Simulation summary

At the HSE06 level, the (0001) surface of BaZn3(BO3)2F2 (P-3) (ending in Zn over BO3, from the bulk band edges) shows an EA of 1.4 eV. According to r2SCAN, a (001)-oriented surface of calcium copper phosphide CaCu₄P₃ (P4/mmm) (top layer half a plane of Ca, then P) has an electron work function of 2.8 eV. According to DD-RSH-CAM, magnesium on the barium site in double perovskite Ba₂MgWO₆ (Fm3̄m) has a (+2/+1) CTL above the VBM of 1.16 eV, a (+2/+1) CTL below the CBM of 4.36 eV, a (+1/0) CTL above the VBM of 1.51 eV, a (+1/0) CTL below the CBM of 4.01 eV, a (0/−1) CTL above the VBM of 4.95 eV and a (0/−1) CTL below the CBM of 0.58 eV. At the r²SCAN+rVV10 level, Sr2CuZn (R3m) shows an energy of exfoliation of 42.1 meV Å⁻², an E_exf per atom of 172 meV per atom, a monolayer density of states at the Fermi level of 0.73 per eV per atom, a monolayer WF of 2.95 eV and a layer thickness z_max − z_min from atomic coordinates of 4.01 angstrom. At the r²SCAN+rVV10 with HSE06 band edges level, interstitial selenium in lithium tin selenide Li₂SnSe₃ (Cc) (optimal growth conditions for forming the defect) shows a charge-state +2 formation energy (E_F at the VB maximum) of -0.06 eV, a charge-state +1 formation energy (E_F at the VB maximum) of 0.49 eV, a charge-state 0 formation energy (E_F at the VB maximum) of 1.27 eV, a charge-state -1 formation energy (E_F at the VB maximum) of 3.55 eV and a charge-state -2 formation energy (E_F at the VB maximum) of 5.54 eV. At the r2SCAN level, a (100)-oriented surface of strontium manganese iron nitride Sr₈Mn₂FeN₈ (C2/m) (top layer half a plane of Sr, then N and Sr) shows an electron work function of 2.6 eV. At the r²SCAN+U level, Sr₂MnTeO₆ (001) (I4/m) (top layer half a plane of Sr, then O) shows a change in distance of the outermost Sr atoms from the slab midplane on relaxation of -0.43 angstrom. At the r2SCAN level, a (101)-oriented surface of copper magnesium oxide CuMg₄O₅ (I4/mmm) (top layer O, then Mg, O, Mg, O, Mg, O and Mg) shows an electron work function of 5.6 eV.